DFT-r2SCAN run on hexagonal LiMo2N3 in P6_3/mmc finished: calculated band gap = 0.0 eV
DFT-r2SCAN run on PbC2NH8I2Br in P1 finished: volume = 18 Å³/atom
DFT-r2SCAN run on ZrBeGe in P63/mmc finished: shear modulus = 112 GPa, Young's modulus = 263 GPa
r2SCAN+rVV10 run on trigonal Ga3WMo3Se11 in P321 finished: net magnetic moment = 0.0 μB/atom